Calculated properties

Within DFT-r2SCAN, Zn2Si in Fm-3m (+2% biaxial strain in the (001) plane, other dimensions held) is found to have a mean NN distance of 2.562 Å, a minimum first-shell distance around Zn of 2.562 Å and a longest Zn bond length in the first coordination shell of 2.562 Å.

SrAu2Ga in C2/m (in the SrCu2Ga lattice) was studied in DFT-PBEsol, where its mean NN distance equals 2.679 Å and its average nearest-neighbor distance at the 6-coordinate Au site equals 2.701 Å.

Cd4Bi in P-3m1 (in the In4Bi lattice) was studied in DFT-r2SCAN, where its mean NN distance equals 3.231 Å and its average nearest-neighbor distance at the 12-coordinate Cd site equals 3.374 Å.

Rh3Al5 in Cmm2 (in the Ag3Al5 lattice) was studied in DFT-r2SCAN, where its mean NN distance equals 2.624 Å and its average nearest-neighbor distance at the 12-coordinate Rh site equals 2.871 Å.

AgCu in P4/nmm (on the lattice of RhCu) was studied in DFT-r2SCAN, where its mean NN distance equals 2.496 Å and its average nearest-neighbor distance at the 12-coordinate Ag site equals 2.699 Å.

Zn2TiSnO6 in R3 (in the Zn2HfSnO6 lattice) was studied in DFT-HSE06, where its mean NN distance equals 1.965 Å and its average nearest-neighbor distance at the 6-coordinate Ti site equals 2.005 Å.

Within DFT-r2SCAN, Al6PAs3Sb2 in P3m1 (in the Ga6PAs3Sb2 lattice) is found to have a mean NN distance of 2.470 Å and an average nearest-neighbor distance at the 4-coordinate Al site of 2.512 Å.

YGa2 in P6_3/mmc (in the CaGa2 lattice) was studied in DFT-PBEsol, where its mean NN distance equals 2.747 Å and its average nearest-neighbor distance at the 14-coordinate Y site equals 3.196 Å.

Within DFT-r2SCAN, Pt2Si in I4/mmm (+2% uniaxial strain along [001], other dimensions held) is found to have a mean NN distance of 2.489 Å, a minimum first-shell distance around Pt of 2.489 Å and a longest Pt bond length in the first coordination shell of 3.040 Å.

Within DFT-r2SCAN, BaSrSeSO8 in P3m1 ((10-10) plane strained biaxially by +1%, remaining dimensions unchanged) is found to have a mean NN distance of 1.742 Å, a minimum first-shell distance around Se of 1.639 Å and a longest Se bond length in the first coordination shell of 1.643 Å.

Within DFT-HSE06, ε-diindium trisulfide ((10-10) plane strained biaxially by +1%, remaining dimensions unchanged) is found to have a mean NN distance of 2.574 Å, a minimum first-shell distance around In of 2.572 Å and a longest In bond length in the first coordination shell of 2.731 Å.

Sn6S5Te in C2/m (in the Pb6S5Te lattice) was studied in DFT-r2SCAN, where its mean NN distance equals 2.787 Å and its average nearest-neighbor distance at the 6-coordinate Sn site equals 3.046 Å.

Within r²SCAN+rVV10, TiSnTe4 in P3m1 ((0001) plane strained biaxially by +1.5%, remaining dimensions unchanged) is found to have a mean NN distance of 2.874 Å, a minimum first-shell distance around Te of 2.817 Å and a longest Te bond length in the first coordination shell of 2.931 Å.

SrCaSn2O6 in Imm2 (in the SrPbSn2O6 lattice) was studied in DFT-PBEsol, where its mean NN distance equals 2.154 Å and its average nearest-neighbor distance at the 5-coordinate Ca site equals 2.435 Å.

orthorhombic potassium metaniobate ((010) plane strained biaxially by +1.6%, remaining dimensions unchanged) was studied in DFT-r2SCAN, where its mean NN distance equals 2.082 Å, its minimum first-shell distance around O equals 1.865 Å and its longest O bond length in the first coordination shell equals 2.026 Å.

Within DFT-r2SCAN, CsIrSe2 in R-3m (in the CsIrS2 lattice) is found to have a mean NN distance of 2.679 Å and an average nearest-neighbor distance at the 3-coordinate Se site of 2.476 Å.